Computed values

According to HISS, a (110)-oriented film of Cs₂LiFeCl₆ (roughly 14 Å in thickness, outermost Cl sites occupied by Br) has an ionization potential (IP) of 7.25 eV.

According to LDA, a sheet of SbAsO3 (space group P21/c) (3 layers) has an ionization potential (IP) of 6.08 eV.

According to GGA-PBEsol, the (101̄0) face of InSbTe₂ (space group R3̄m) (film thickness 7.7 Å) has an ionization potential (IP) of 4.49 eV.

In the lab, AgCl (Fm-3m) shows an ionisation energy of 6 eV (photoemission threshold). At the mTASK level, the (100) face of AgCl (space group P4₂/mnm) (film thickness 7.1 Å) shows an ionization potential (IP) of 5.79 eV.

According to SG4, the (110) face of NH₄At (space group P4̄3m) (film thickness 12.3 Å) has an ionization potential (IP) of 4.79 eV.

At the r²SCAN level, the (100) face of BeZn₂Te₃ (space group Imm2) (film thickness 6.3 Å) shows an ionization potential (IP) of 5.54 eV.

At the r²SCAN level, the (111) surface of Cs2PoAt6 (space group Fm-3m) (6.9 Å film) shows an ionization potential (IP) of 5.71 eV.

At the GGA-PBEsol level, the (112̄0) face of NaBeSb (space group P6₃/mmc) (film thickness 4.1 Å) shows an ionization potential (IP) of 4.39 eV.

At the PBEsol+D3(BJ) level, the (112̄0) face of CsKCd₂P₂ (space group P3̄m1) (film thickness 6.6 Å) shows an ionization potential (IP) of 3.69 eV.

At the r²SCAN level, the (110) face of Sc₂In₂GaN₅ (space group C2/m) (film thickness 12.1 Å) shows an ionization potential (IP) of 4.33 eV.

At the r2SCAN+D3(BJ) level, a 2D form of Bi₄Sb₂SeTe₈ (space group Cm) (1 monolayer) (remark: doubtful) shows an ionization potential (IP) of 5.42 eV.

According to HSE, the (010) face of Na₂TiNi₂S₄ (space group C2/m) (film thickness 5.2 Å) has an ionization potential (IP) of 4.53 eV.

At the TM level, the (100) face of Ga₃Al₂As₅ (space group I4̄m2) (film thickness 8.0 Å) shows an ionization potential (IP) of 5.17 eV.

According to r²SCAN, the (010) face of Mn₂TiS₄ (space group C2/m) (film thickness 6.6 Å) (remark: doubtful) has an ionization potential (IP) of 5.44 eV.

According to r²SCAN, the (010) face of InAl₃As₃Sb (space group Cm) (film thickness 6.3 Å) has an ionization potential (IP) of 5.43 eV.

According to HSE, the (010) face of CoPS (space group P2₁/c) (film thickness 5.3 Å) has an ionization potential (IP) of 5.55 eV.

At the BLYP level, the (110) face of CdHgTe₂ (space group I4̄2d) (film thickness 13.8 Å) shows an ionization potential (IP) of 4.78 eV.

According to HSE, Cl on the S site in a sheet of SrS₂O₆ (7.14% Cl-doped) has an ionization potential (IP) of 6.92 eV.

At the HSE level, the (112̄0) face of InAl₄AsSb₄ (space group R3m) (film thickness 6.5 Å) shows an ionization potential (IP) of 5.34 eV.

According to GGA-PBEsol, a neutral Se-on-In antisite (site 1 of 3) in a sheet of In7GaSe8 (32-atom cell) (remark: doubtful) has an ionization potential (IP) of 5.82 eV.

According to HISS+SOC, the (010) face of InAlPSb (space group Cc) (film thickness 4.2 Å) has an ionization potential (IP) of 5.97 eV.

According to HSE, the (100) face of Sr₂CuFeO₃S (space group P4/nmm) (film thickness 9.6 Å) has an ionization potential (IP) of 3.66 eV.

At the LDA level, the (010) surface of Cs2TiF4Cl2 (space group C2/m) (6.9 Å film) shows an ionization potential (IP) of 7.15 eV.

At the HISS level, a 2D form of BSe (space group Fmm2) (1 monolayer) shows an ionization potential (IP) of 6.43 eV.